Computed values

formula, symmetry, method, shortest Se–neighbor distance in the first coordination shell [angstrom], longest center-to-vertex distance in the Se coordination polyhedron [angstrom]
Mn2SeTe, P2/m, DFT-r2SCAN, 2.817, 2.824
Al2Ga6Te3Se3S2, Pm, r²SCAN+D3(BJ), 2.463, 2.531